DFT results

At the HSE06 level, F_O in rhombohedral LaAlO3 (most stable configuration of each charge state) (remark: rough, as the host's stress is far from linear; not checked against measurements) shows a lowest principal value of the elastic dipole (positive if it expands the crystal) (charge +1, Fermi level at the valence band top) of 0.8 eV, a middle principal value of the elastic dipole (positive if it expands the crystal) (charge +1, Fermi level at the valence band top) of 1.6 eV and a highest principal value of the elastic dipole (positive if it expands the crystal) (charge +1, Fermi level at the valence band top) of 1.6 eV.

According to LDA, monoclinic (P21/c) Hf0.5Zr0.5O2 with Sc on 12.5% of the cation sites and compensating vacancies on 3.12% of the O sites (stress-free, one quasi-random Hf14Zr14Sc4O62 cell) has a mean static permittivity (at fixed strain) of 17.8, a lowest principal static permittivity (at fixed strain) of 15.2, a middle principal static permittivity (at fixed strain) of 18.6 and a highest principal static permittivity (at fixed strain) of 19.5.

According to r²SCAN, an O atom (neighbours Zn at 2.03 Å (which has 4 O), Zn at 2.08 Å (4 O), In at 2.25 Å (5 O), In at 2.26 Å (6 O); 2.56 Å from the defect) at interstitial H (charge 0; as H on metal; nearest metals Zn at 1.7 Å, Zn at 2.0 Å, Zn at 2.5 Å, In at 2.6 Å and Zn at 3.0 Å) in amorphous In-Ga-Zn oxide (In:Ga:Zn = 5:1:6) (remark: a learned potential made the glass; the structure isn't a minimum in HSE06; this form is never the stable one in HSE06) has an isotropic ¹⁷O hyperfine coupling of -23.0 MHz, a principal ¹⁷O hyperfine value (smallest in size) of -9.9 MHz, a principal ¹⁷O hyperfine value (middle in size) of -10.2 MHz and a principal ¹⁷O hyperfine value (largest in size) of -48.8 MHz.

At the GGA-PBEsol level, Mg/Ti co-doped rocksalt AlN with 12.5% Mg and 12.5% Ti on the cation sites (0 GPa, Al36Mg6Ti6N48 quasirandom supercell, single configuration) (remark: the same calculation in r2SCAN+rVV10 missed its lab check) shows an energy relative to the wurtzite phase of 57.3 meV per formula unit.

At the PW6B95-D3(BJ)//ωB97X-D3(BJ) level, the gas-phase addition MoO2Br2 + BCl3 → MoO(BCl2O)Br2Cl (remark: not checked against measurements) shows an activation enthalpy at 298 K (from separated reactants, singlet path) of 5.9 kJ/mol.

According to r2SCAN with semicore states, a Ga atom (bonded to 4 O at 1.83 to 1.86 Å) in low-density a-InGaZnO4 model with ρ = 5.24 g·cm⁻³ (quenched sample no. 8, free of defects) (remark: such values missed their lab check; a learned potential made the glass) has a quadrupole coupling C_Q of ⁷¹Ga of -13.5 MHz.

According to harmonic transition-state theory on RPBE//rev-vdW-DF2, the reaction Me-amd* + CH3CH2OH* → HMe-amd* + CH3CH2O* on Ir(111) (HMe-amd: N,N'-dimethylacetamidine, Me-amd: N,N'-dimethylacetamidinate) has a log10 of the forward rate constant in s⁻¹ (200 °C, per site at unit coverages) of 3.1, a log10 of the forward rate constant in s⁻¹ (300 °C, per site at unit coverages) of 4.6, a log10 of the forward rate constant in s⁻¹ (400 °C, per site at unit coverages) of 5.6 and a log10 of the backward rate constant in s⁻¹ (300 °C, per site at unit coverages) of 13.1.

According to harmonic transition-state theory on optB88-vdW//rev-vdW-DF2, the elementary step CH2N* → CH2* + N* on the Al-terminated (110) surface of γ-TiAl (remark: the same calculation in rev-vdW-DF2 missed its lab check on barriers) has a log10 of the forward rate constant in s⁻¹ (200 °C) of 0.7, a log10 of the forward rate constant in s⁻¹ (300 °C) of 2.9, a log10 of the forward rate constant in s⁻¹ (400 °C) of 4.4 and a log10 of the backward rate constant in s⁻¹ (300 °C, per site at unit coverages) of -7.2.

According to B3LYP-D4/C-PCM, the second transition state in the aqueous cleavage of the Si-F bond of Si(OH)2F-F by water (3 further explicit waters, in pure water, associative path; at this point: H transfer) has a Si-F distance (bond to the leaving group) of 1.692 Å and a magnitude of the imaginary frequency of 272 cm-1.

According to transition-state theory on rev-vdW-DF2//r2SCAN+rVV10, the reaction Hf(NMe2)4 → Hf(NMe2)3* + NMe2* (Hf(NMe2)4 = tetrakis(dimethylamido)hafnium) at a full inhibitor layer of pyrrole (bound by pyrrole → C4H4N* + ½ H2; 4.7 per nm²), less one molecule per cell, on clean (110) surface of tungsten (surface cell area 1.48 nm², p = 10 Pa) (remark: not checked against measurements; the product can fall back, so it assumes a further step that takes 1 s; with estimated vibrations) has a log10 of the net rate per site in s⁻¹, ignoring competing reactions (150 °C) of -23.7, a log10 of the net rate per site in s⁻¹, ignoring competing reactions (250 °C) of -22.9 and a log10 of the net rate per site in s⁻¹, ignoring competing reactions (350 °C) of -22.4.

According to PBEsol on rescaled r2SCAN geometries, an unsupported (110) film with a thickness of 0.46 nm, made of TiSi2 [Cmcm, No. 63] (8 atomic layers, symmetric Si termination, as-cut d_12 = 0.40 Å to the subsurface Si layer, T = 300 K, I ∥ [001]) (remark: not checked against measurements) has a ballistic conductance per width (Fermi level shifted by -0.2 eV) of 1.97 G₀/nm, a ballistic conductance per width (Fermi level shifted by -0.1 eV) of 3.17 G₀/nm, a ballistic conductance per width (Fermi level shifted by +0.1 eV) of 4.89 G₀/nm and a ballistic conductance per width (Fermi level shifted by +0.2 eV) of 4.17 G₀/nm.

At the PBE0-D3(BJ)//ωB97X-D3(BJ) level, the dipolar dissociation (DD) channel e⁻ + RhClBr → Br⁻ + [RhCl]⁺ + e⁻ (gas phase) (remark: not checked against measurements) shows a thermochemical threshold energy at 0 K of 8.37 eV.

According to r2SCAN + Boltzmann transport with a constant relaxation time, V3B4 [Immm, No. 71] (crystal structure from r²SCAN, cell edges a, b, c in order of increasing length) (remark: this method missed its lab check on Hall coefficients for a constant mean free path) has an ordinary weak-field Hall coefficient at 295 K (negative if electron-like) (field along a) of -3.65 ×10⁻¹⁰ m³/C, an ordinary weak-field Hall coefficient at 295 K (negative if electron-like) (field along b) of -0.963 ×10⁻¹⁰ m³/C, an ordinary weak-field Hall coefficient at 295 K (negative if electron-like) (field along c) of -1.57 ×10⁻¹⁰ m³/C and an ordinary weak-field Hall coefficient at 295 K (negative if electron-like) (averaged over directions) of -2.06 ×10⁻¹⁰ m³/C.

At the ωB97X-D3(BJ) level, gaseous AlOBr⁺ (doublet, cation of: bromooxoaluminium) shows a Al-O distance of 1.705 Å, a Al-Br distance of 2.134 Å and a Br-Al-O angle of 180 degrees.

At the TASK on r2SCAN+rVV10 geometries level, a shorted capacitor of polar (Pca21) Hf0.5Zr0.5O2 (001) between Rh(110) electrodes (8 cation planes thick, ordered alloy, fcc Rh strained to fit the film, abrupt single-domain model, polarization counted from cubic fluorite) (remark: the same calculation in r2SCAN+rVV10 missed its lab check; includes any change in the interface's bonding) shows a change in the electron barrier on polarization switching (pointing away from the electrode minus toward it) of -0.14 eV.

At the ωB97M(2)//PBE0-D3(BJ) level, the gas-phase reaction Rh(thd)(C2H4)2 → Rh(C2H4)2 + thd (thd: 2,2,6,6-tetramethyl-3,5-heptanedionato) (remark: not checked against measurements) shows a bond dissociation enthalpy at 298 K of 403.8 kJ/mol.

According to a mean-field microkinetic model on r2SCAN+rVV10//rev-vdW-DF2 (worse than guessing on published processes), a three-step thermal ALD process for Al3Sc on the Al/Sc-terminated (111) surface of Al3Sc with Sc(Me-amd)3, AlI3 and H2 dosed in that order (doses: 10 Pa for 2 s then 100 Pa for 10 s then 100 Pa for 10 s, with 5 s purges, Me-amd: N,N'-dimethylacetamidinate) (remark: this model missed its lab check; the precursor already loosens a ligand as it lands; the model has no sink for the precursor's carbon, so any that stays limits growth; saturation is unsure, as dense layers rebuild the surface; no growth of Al3Sc, with solid AlN favoured; that may be false, as this functional puts deposition too far uphill; not yet steady) has a net Al growth per cycle (300 °C) of -0.011 atoms/nm² and a net Sc growth per cycle (300 °C) of 0.00 atoms/nm².

At the transition-state theory on rev-vdW-DF2//r2SCAN+rVV10 (no better than guessing on published processes) level, the initial uptake of bis(cyclopentadienyl)ruthenium after the inhibitor bis(dimethylamino)dimethylsilane (100 Pa; a layer with a one-molecule gap in each cell wherever it stays, which leaves SiOCH with none) on Ru(0001) (bare) versus SiOCH, represented by methylated amorphous SiO2 with 2.8 Si–CH3 and 1.4 OH per nm² (precursor supplied at 10 Pa) (remark: this method missed its lab check on sticking probabilities; first steps on ideal surfaces, not a film's selectivity; one patch of a glass that a learned potential made; the slab may have a lower form; this approach missed its lab check on selectivity; uptake on Ru(0001) is rough; uptake on SiOCH may be too low) shows a log10 of the uptake rate on Ru(0001) over that on SiOCH (150 °C) of 22.7, a log10 of the uptake rate on Ru(0001) over that on SiOCH (250 °C) of 18.1 and a log10 of the uptake rate on Ru(0001) over that on SiOCH (350 °C) of 15.0.

At the rev-vdW-DF2 level, CHCHCHCHCH on Si-terminated MnP-type RhSi(011), axes b < a < c shows a net Bader charge on the adsorbate of -2.00 e, a work function change on adsorption (one adsorbate per 1.58 nm²) of -0.39 eV and a highest harmonic wavenumber of the adsorbate of 3042 cm-1.

At the ωB97M-V//ωB97X-D3(BJ) level, the gas-phase dissociative electron attachment e⁻ + CF3OCHF2 → CF3O + CHF2⁻ (parent molecule: difluoromethyl trifluoromethyl ether) (remark: not checked against measurements) shows a thermochemical threshold energy at 0 K of 3.75 eV.

At the ωB97X-D3(BJ) level, gaseous SiH2(thf)⁺ (doublet, cation of: dihydrido(tetrahydrofuran)silicon) shows a zero-point energy of 3.708 eV.

According to harmonic transition-state theory on rev-vdW-DF2, Mo(cyclo-C(CH2)CHCHCHCHCH)* → Mo* + cyclo-C(CH2)CHCHCHCHCH* on Mo(110) (remark: this method missed its lab check on barriers) has a log10 of the forward rate constant in s⁻¹ (200 °C) of 5.9, a log10 of the forward rate constant in s⁻¹ (300 °C) of 7.1, a log10 of the forward rate constant in s⁻¹ (400 °C) of 7.9 and a log10 of the backward rate constant in s⁻¹ (300 °C, per site at unit coverages) of 6.3.

According to GGA-PBEsol, the gallium–vacancy pair moving on the magnesium sublattice in periclase (MgO) (path: the lowest for long-range travel, charge -1) (remark: a rival form or path lies close; not checked against measurements) has a migration volume (positive if pressure raises the barrier) of 4.0 Å³, a slope of the migration barrier with tensile biaxial strain in the (001) plane (minimum over orientations) of -116 meV/%, a slope of the migration barrier with tensile biaxial strain in the (001) plane (maximum over orientations) of -21 meV/%, a slope of the migration barrier with tensile strain under uniaxial stress along [110] (minimum over orientations) of -140 meV/% and a slope of the migration barrier with tensile strain under uniaxial stress along [110] (maximum over orientations) of 31 meV/%.

At the optB88-vdW//rev-vdW-DF2 level, the reaction Pt(MeCp)(CH3)3(g) + SiH2I2(g) → PtSi(s) + cyclo[C(CH2)CHCHCHCH](g) + 3/2 C2H4(g) + 2 H2(g) + 2 HI(g) (remark: this method missed its lab check, putting depositions too far uphill) shows an electronic reaction energy of 1.51 eV, a reaction free energy with each gas at 1 bar (200 °C) of -1.75 eV, a reaction free energy with each gas at 1 bar (300 °C) of -2.31 eV and a reaction free energy with each gas at 1 bar (400 °C) of -2.86 eV.